Calculated properties

crystal & symmetry & case & functional & remark & result \\
\hline
*CH₃NH → *CH₃ + *NH on the Si-terminated (111) facet of CoSi₂ & - & - & optB88-vdW//rev-vdW-DF2 & the same calculation in rev-vdW-DF2 missed its lab check & activation barrier relative to the adsorbed reactant 2.38 eV \\
the reaction CH2CHC* → CHCHC* + H* on Ni/Si-terminated NiSi(010) (axes b < a < c) & - & - & RPBE//rev-vdW-DF2 & not checked against measurements & reaction energy with each species adsorbed separately 0.26 eV \\
heavily sulfur-doped ZnO (P63mc, 6.25% of the oxygen replaced, 2.6×10²¹ dopant atoms/cm³) & - & periodic array of neutral dopants, at the undoped r2SCAN lattice, no spin-orbit coupling & HSE06 on r²SCAN geometries & not checked against measurements; the valence band edge is ill-defined & theoretical mean energy of the S p level in the gap (above the valence band edge) 0.34 eV; theoretical bottom of the S p level in the gap (above the valence band edge) 0.28 eV; theoretical top of the S p level in the gap (above the valence band edge) 0.51 eV; electron occupancy of the S p-derived defect level in the gap 100 %; share on S of the S p level in the gap 30 % \\
gaseous Sb(OEt)3⁺ & - & doublet, rearranged, cation of: triethoxoantimony & ωB97X-D3(BJ) & - & Hirshfeld charge of the antimony atom 0.82 e; Hirshfeld spin on Sb 0.04 \\
amorphous indium-zinc oxide (1:1 In:Zn) & - & O atom (neighbours Zn at 1.92 Å (which has 4 O), Zn at 1.95 Å (5 O), Zn at 1.98 Å (4 O), In at 2.09 Å (5 O)), defect-free, quenched sample 3, 1 eV broadening, energy scale calibrated to ZnO's measured peak & r²SCAN with a full core hole & not checked against measurements; a learned potential made the glass & σ_peak of the O K-edge absorption (single peak) 1.07 Mb \\
one Ta atom on free-standing pristine monolayer InSe & - & - & RPBE on r²SCAN+rVV10 geometries & the same calculation in r2SCAN+rVV10 missed its lab check; the atom pulls one of the sheet's from its place; a lower state that displaces an atom of the sheet isn't counted & depth of the deepest binding site below the free-atom energy (positive if bound) 4.30 eV \\
5-layer stack of BN in Ab Bc Ca Ac Ca stacking & - & sites lettered from the bottom, anions in capitals & r²SCAN+rVV10 & - & in-plane lattice parameter a constrained to the monolayer value 2.498 Å \\
HfCl₄ at the H-terminated 4H-SiC(000-1) surface, one H atom per topmost C & - & coverage 1.02 per nm², intact & r²SCAN+rVV10 & - & net QTAIM charge of the adsorbate -0.01 e; adsorbate-induced shift of the vacuum level 0.06 eV \\
monoclinic ZrO2 & P21/c & interstitial Mg, in the lowest form on its migration path & hybrid DFT (HSE06) & a rival form or path lies close; not checked against measurements & minimum principal component of the elastic dipole tensor, charge state +2, Fermi level at the valence band maximum (positive for expansion) -1.3 eV; intermediate principal value of the elastic dipole tensor (positive = expansive) for charge state +2, Fermi level at the VBM 10.6 eV; highest principal component of the elastic dipole tensor, P_max (charge state +2, Fermi level at the valence band maximum, positive for expansion of the host) 17.7 eV \\
GaF₃(01-12) slab at its fivefold-coordinated site & - & reaction GaCl3* → Ga vacancy + GaCl3(g) at a top Ga atom (originally bonded to 5 F), 2.01 nm² cell & r²SCAN+rVV10 & not checked against measurements; a state may be metastable & etch product desorption energy 2.68 eV \\
amorphous InGaZnO4 & - & O atom (bonded to 1 In, 2 Ga and 1 Zn; 2.70 Å from the defect) at an O vacancy holding two H (charge 0; as two H on metals; the missing O was bonded to 1 In, 1 Ga and 1 Zn; nearest metals Ga at 1.9 Å, Zn at 2.3 Å, In at 2.5 Å, Ga at 2.8 Å and Ga at 3.1 Å) & LAK on r²SCAN geometries & such values missed their lab check; a learned potential made the glass; includes a lasting rearrangement of the glass & NQCC C_Q for ¹⁷O 3.01 MHz \\
the aqueous cleavage of the Si-N bond of Si(OH)3-N(SiH3)2 (a cluster model of silicon nitride) by F⁻ with NH4⁺ & - & 3 further explicit waters, etchant at 1 mol/L, its parts already together, associative path & ωB97M-V/SMD//B3LYP-D4 & this method missed its lab check; the change with temperature is unreliable; ωB97M-V's Si-N barriers are far below those from measured etch rates & ΔG‡ at 80 °C (maximum rise in G from the reactants or any prior minimum) 68.4 kJ mol⁻¹; common logarithm of the transition-state theory (TST) rate per bond per second with 1 molar pre-associated etchant at 80 °C 2.8 \\
cubic InAs & F-43m & germanium replacing arsenic at the intrinsic stacking fault on the (111) plane, charge -1 & PBEsol on rescaled r²SCAN geometries (VASP) & not checked against measurements; uncertain by about 0.005 eV from the potential step across the fault & dopant segregation energy at the site closest to the fault plane, taken from the side of the polar fault with the lower dopant energy, negative values meaning segregation is favored 0.031 eV; minimum segregation energy over sites near the planar fault, for the side of the polar fault on which the defect has the lower energy, negative if bound to the fault 0.010 eV \\
hcp Ca & - & - & hybrid DFT (HSE06) & not checked against measurements & G/A (ballistic) across (0001) 0.540 ×10¹⁵ S/m²; G/A (ballistic) across (10-10) 0.499 ×10¹⁵ S/m²; G/A (ballistic) across (11-20) 0.502 ×10¹⁵ S/m²; G/A (ballistic) across (10-11) 0.521 ×10¹⁵ S/m²; direction-averaged specific Sharvin conductance 0.521 ×10¹⁵ S/m² \\
freestanding Hf₀.₅Zr₀.₅O₂ membrane with (010) faces and 6 cation layers, derived from the antipolar orthorhombic Pbca polymorph & - & indexed on a 10.0 × 5.2 × 5.1 Å cell, Hf and Zr in alternate planes, with 2 H2O taken up on each face per 51 Å² cell & r²SCAN+rVV10 & this method missed its lab check & E_surf (mean of both faces, relative to the crystal and free H2O at 0 K) 0.6 J/m2; ΔE_ads per H₂O vs. the bare slab (exothermic if negative) -2.408 eV \\
non-crystalline In–Ga–Zn oxide with [In]:[Ga]:[Zn] = 5:1:3 & - & O atom (bonded to 3 In and 1 Zn; 2.36 Å from the defect) at an O vacancy (charge 0; the missing O was bonded to 3 In; nearest metals In at 2.0 Å, Zn at 2.2 Å, In at 2.4 Å, In at 2.5 Å and In at 2.9 Å) & HSE06 on r²SCAN geometries & such values missed their lab check; a learned potential made the glass; the structure isn't a minimum in HSE06; it may ionize in a larger cell & NQCC C_Q for ¹⁷O 1.90 MHz \\
N on Sb's site in free-standing monolayer antimonene (buckled honeycomb) & - & - & rev-vdW-DF2 & depends on the cell's size; such values missed their lab check & ε(0/1-) − E_v 1.34 eV; E_c − ε(0/1-) -0.12 eV; absolute (0/-1) transition level (vacuum level = 0) -3.61 eV \\
gas-phase reaction SiHBr3 → SiHBr2 + Br & - & - & a collision-limit estimate on PBE0-D3(BJ) & not checked against measurements & log10 of the upper limit to the high-pressure-limit rate constant (s⁻¹) at 200 °C -23.2; log10 of the upper limit to the high-pressure-limit rate constant (s⁻¹) at 300 °C -16.1; log10 of the upper limit to the high-pressure-limit rate constant (s⁻¹) at 400 °C -11.2 \\
gaseous MoH2Cl2⁻ & - & quartet, anion of: dichlorodihydridomolybdenum & r²SCAN-D4//ωB97X-D3(BJ) & the doublet is spin-contaminated, so the true gap may differ much & E_elec(S = 1/2) − E_elec(S = 3/2) 0.59 eV \\
hexagonal MoP & P-6m2 & bound H–vacancy pair, with the vacancy on the Mo site, & r²SCAN+rVV10 on rescaled r²SCAN geometries & not checked against measurements & log10 of the vacancy-to-host-atom ratio at which half of the hydrogen is trapped at 100 °C -7.8; log10 of the vacancy-to-host-atom ratio at which half of the hydrogen is trapped at 400 °C -4.7; log10 of the vacancy-to-host-atom ratio at which half of the hydrogen is trapped at 800 °C -3.2 \\
non-crystalline Ta₂O₅ with 4.7 surface OH groups per square nanometer & - & reaction pyridine → C5H5N(H)* (in which the surface's O-H bond parts, with what it took from the surface in brackets), 1.27 nm² cell & optB88-vdW//r²SCAN+rVV10 & r2SCAN+rVV10 missed its lab check on barriers; from a constrained structure, not a true saddle; one patch of a glass that a learned potential made; the slab has a lower form & barrier height measured from the adsorbed state 0.26 eV; apparent barrier (transition state vs. separated reactants) -1.25 eV \\
surface decomposition of CH₂N* to CH₂* + N* on the Si termination of Mo₅Si₃(110) & - & - & optB88-vdW//rev-vdW-DF2 & not checked against measurements & reaction energy with each species adsorbed separately -0.16 eV \\
amorphous indium-gallium oxide (1:1 In:Ga) & - & In atom (neighbours O at 1.99, 2.05, 2.07 and 2.13 Å; nearest metal In at 3.17 Å; 3.59 Å from the defect) at an O vacancy holding one H (charge 0; as H on metal; the missing O was bonded to 3 In; nearest metals In at 1.9 Å, In at 2.1 Å, Ga at 3.2 Å, In at 3.3 Å and In at 3.5 Å) & HSE06 on r²SCAN geometries & not checked against measurements; a learned potential made the glass; it may ionize in a larger cell; this method's Ga and In couplings were 30 to 70% too small in two measured radicals; the isotropic part lacks core polarization; this form is never the stable one in HSE06 & isotropic ¹¹⁵In HFCC 68.6 MHz; ¹¹⁵In hyperfine coupling tensor principal component (smallest in magnitude) 66.2 MHz; ¹¹⁵In hyperfine coupling tensor principal component (intermediate in magnitude) 66.6 MHz; strongest principal hyperfine coupling to the indium-115 nucleus 73.0 MHz \\
CH₄ on amorphous HfO₂ (6.7 F per nm²) & - & coverage 0.84 per nm², intact & HSE06-D3//r²SCAN+rVV10 & not checked against measurements; one small patch, and a learned potential made the glass; the surface is metastable, as it has a lower form & adsorption energy, negative when adsorption is favourable -0.33 eV \\